AcCd3P3 (P63/mmc) was studied in r2SCAN+rVV10, where its average electron effective mass equals 0.55 mₑ.

Within DFT-r2SCAN, RaMoO4 (I41/a) is found to have an average electron effective mass of 2.30 mₑ.